{"compound": "single W adatom on the Cu_0.75Cr_0.25 top layer of Cu(111)", "method": "PBEsol", "remark": "not checked against measurements; a lower route may have been missed; functionals disagree on its spin; the added element's arrangement is assumed", "adatom migration barrier for hopping in the most favourable direction [eV]": 1.228}
{"compound": "adsorbed Y monomer on the clean (0001) surface of beta-Si3N4", "method": "PBEsol", "remark": "the same calculation in r2SCAN+rVV10 missed its lab check on barriers; the adatom is metastable, as it's lower once it enters or rearranges the surface; it may sink or react before it hops; the surface is metastable, as it has a lower form", "adatom migration barrier for hopping in the most favourable direction [eV]": 2.077}